uncovered (110) face of molybdenum, Cl atom (in BCl2; bonded to B, and to Mo of the surface) of the adsorbed product of the step BCl3 → BCl2* + Cl*, at a coverage of 0.89/nm²
functional: r2SCAN ΔSCF on r2SCAN+rVV10 geometries
remark: its lab check passed, but had no case like this; the product may have lower forms
EB(Cl 2p3/2) (EF = 0, calibrated to one experimental line): 199.25 eV

gaseous Mo(C4H6)(CO)4, name: (butadiene)tetracarbonylmolybdenum
functional: binary-encounter-Bethe (BEB) theory on Hartree-Fock orbitals with an ωB97M-V threshold
remark: not checked against measurements; Hartree-Fock's electronic state may differ from DFT's
total electron-impact ionization cross section at 50 eV: 22.2 Å²
total electron-impact ionization cross section at 70 eV: 24.2 Å²
total electron-impact ionization cross section at 100 eV: 24.2 Å²
total electron-impact ionization cross section at 200 eV: 20.1 Å²
total electron-impact ionization cross section at 500 eV: 12.2 Å²
total electron-impact ionization cross section at 1000 eV: 7.49 Å²

RhY₂Si₃ (space group P6₃/mmc), r2SCAN-relaxed structure
functional: HSE06 + Boltzmann transport with a constant relaxation time
remark: the same calculation in r2SCAN missed its lab check on Hall coefficients for a constant mean free path
ordinary Hall coefficient for B ∥ a and ωcτ ≪ 1 at 295 K (RH < 0 for electrons): 2.86 ×10⁻¹⁰ m³/C
initial slope dρ_H/dB of the ordinary Hall resistivity at 295 K for B ∥ c (negative if electron-like): 30.9 ×10⁻¹⁰ m³/C
ordinary Hall coefficient R0 in the weak-field limit at 295 K, averaged over directions (negative for electron-like carriers): 12.2 ×10⁻¹⁰ m³/C

monoclinic ZrO2 (space group P21/c), N on O's site, on the 4e site with 3 Zr + 1 O neighbours at a mean 2.21 Å
functional: DD-RSH-CAM
remark: a charge may not be stable; this method missed its lab check
(3+/4+) thermodynamic transition level above the valence band edge: 2.12 eV
(3+/4+) thermodynamic transition level below the conduction band edge: 4.17 eV
(2+/3+) thermodynamic transition level above the valence band edge: 2.32 eV
(2+/3+) thermodynamic transition level below the conduction band edge: 3.97 eV
(1+/2+) thermodynamic transition level above the valence band edge: 2.50 eV
(1+/2+) thermodynamic transition level below the conduction band edge: 3.79 eV